Computed values

Cu2GeSe3 in Cmc21
functional: OFR2
remark: doubtful: the gap is so narrow that the bands may be crossed or inverted
calculated smallest direct gap: 0.086 eV
experimental value: Cu2GeSe3 (Imm2): band gap = 0.78 eV (direct)